According to PBEsol+D3(BJ), K3H2F (P-3m1, trigonal) has a direction-averaged optical dielectric constant of 2.536, a static refractive index n(0) averaged over directions of 1.592 and a birefringence n_∥ − n_⊥ relative to the optic axis of -0.017. At the GGA-PBEsol level, NaInS2 (P3m1, trigonal) shows a direction-averaged optical dielectric constant of 5.520 and a static refractive index n(0) averaged over directions of 2.349. At the GGA-PBEsol level, InGaSTe (Pm, monoclinic) ((001)-plane biaxial strain: +1%) (remark: doubtful) shows a direction-averaged optical dielectric constant of 13.84 and a static refractive index n(0) averaged over directions of 3.720. According to GGA-PBEsol, BaSrAlGa3O8 (P3, trigonal) has a direction-averaged optical dielectric constant of 3.436, a static refractive index n(0) averaged over directions of 1.853 and a birefringence n_∥ − n_⊥ relative to the optic axis of -0.062.